Task: estimate the r2SCAN+rVV10 result for Li₃SbSe₄ (I4̄2m).
Answer: calculated spin-orbit-corrected direct band-gap energy 1.82 eV

Q: What does r²SCAN give for Nb2Ru3Sn2 (R3m)?
A: The calculated spin-orbit-corrected direct band-gap energy is 0.88 eV.

Q: What does r2SCAN+rVV10 give for C₁₂H₂₀Cl₂N₂OPt (P1̄)?
A: The calculated spin-orbit-corrected direct band-gap energy is 2.92 eV.

Task: estimate the r2SCAN+rVV10 result for CeNa₂Sb₂Se₆ (C2/m).
Answer: calculated spin-orbit-corrected direct band-gap energy 0.51 eV